Task: estimate the HSE06 result for CsSbO(OH)₂ in P2₁/m.
Answer: volume 18 Å³/atom

Task: estimate the r2SCAN+rVV10 result for CsCr2NS2 in Pmm2.
Answer: volume 19 Å³/atom

Task: estimate the r²SCAN result for Li3Cu3V2Se8 in R3m.
Answer: density-of-states mass of the electrons 6.461 mₑ, electron mass in the lightest direction 3.44 mₑ, electron mass in the heaviest direction 3.47 mₑ, electrons' distance to the next band at their edge 0.00 eV, density-of-states mass of the holes 3.988 mₑ and hole mass in the lightest direction 1.187 mₑ

Q: What does r2SCAN+rVV10 give for Ba₂AgO in Cmme?
A: The largest atomic moment is 0.03 μB, the magnetisation is 0.04 T and the size of the spin polarisation at Fermi level is 11 %.

Task: estimate the HSE06 result for Li₃NbO₄ in I4̄3m.
Answer: calculated least direct gap 5.65 eV and density 4.00 g/cm³

Task: estimate the r²SCAN result for ZrPoO₄ in C2/c.
Answer: density 7.79 g/cm³ and cohesive energy 5.57 eV/atom

Task: estimate the r2SCAN, of the electrons alone, at long wavelengths result for Zn(ClO₄)₂ in P2₁/c.
Answer: birefringence 0.024 and refractive index 1.598

Task: estimate the the Bethe-Salpeter equation (on r2SCAN's bands) result for KOCN in Ima2 (gap: G0W0).
Answer: binding energy of the lowest singlet exciton by the Bethe-Salpeter equation 2.212 eV, height of the first bright exciton above the lowest singlet 747 meV, separation of the lowest singlet from the first that isn't dark 565 meV and height of the lowest singlet exciton above the lowest triplet 1001.2 meV

Task: estimate the r²SCAN result for VBO₄ in I4₁/amd.
Answer: density 4.40 g/cm³, energy above competing phases 162 meV/atom and cohesive energy 6.05 eV/atom

Q: What does r²SCAN give for La₆PbBiO₂ in Fm3̄m?
A: The energy of formation is -1.6 eV/atom.

Q: What does r²SCAN give for Cs₂YAcS₄ in R3̄m?
A: The static permittivity is 12.

Q: What does r²SCAN give for Ti₅Si₃N in P6₃/mcm?
A: The density is 4.59 g/cm³, the energy above competing phases is -23 meV/atom, the cohesive energy is 5.79 eV/atom and the states at Fermi level is 0.43 per eV per atom.